Simulation summary

ordered PbS0.5Se0.5 (I41/amd) | HSE | average volume per atom: 28 Å³/atom
ordered PbSe0.5Te0.5 (Pmm2) | optPBE-vdW | average volume per atom: 34 Å³/atom
SiC3O8 (C2) | GGA-PBEsol | average electron effective mass: 1.67 m_0
Na2Ga2Se3Te (C2) | HSE | mean distance d_avg of the 4 nearest atoms from the Na site: 2.961 Å
TaVPt2 (P4/mmm) | AM05 | DOS within ~0.4 eV of EF: 0.767 states/eV per atom
Al6AsN5 (P31m) | DFT-LDA | formation energy: -1.3 eV per atom
Na2PbBr4 (Cmmm) | HSE | calculated electronic band gap: 4.1 eV
Lu3LiAl2 (P4/mmm) | HSE | DOS within ~0.2 eV of EF: 0.372 states/eV per atom
NiAl3 (C2/m), +2% uniaxial strain along [100] | HSE (remark: doubtful: it relaxed to a cell whose proportions differ from the given one's by over 8%; without LO-TO splitting) | highest Γ-point phonon frequency: 397 cm^-1
Ba2Sc2O5 (P4/mmm) | DD-PBE0 | calculated electronic band gap: 3.6 eV
V2CPb (P63/mmc) | PBEsol+DMFT | calculated electronic band gap: 0.0 eV
InAlPSb (Pmm2), at 2 GPa | GGA-PBEsol (remark: without LO-TO splitting) | highest Γ-point phonon frequency: 389 cm^-1